Simulation summary

1. WPd4Au (Pmmm), (110) surface, 6.8 Å film: PBEsol DOS near E<sub>F</sub> (about ±0.2 eV) 0.594 states/eV per atom
2. CrMoC (P3m1), (11-20) slab, film 5.9 angstroms in thickness: PBEsol DOS near E<sub>F</sub> (about ±0.2 eV) 1.000 states/eV per atom, spin polarisation near the Fermi level 5.86 %, highest spin moment of any atom 0.830 μ_B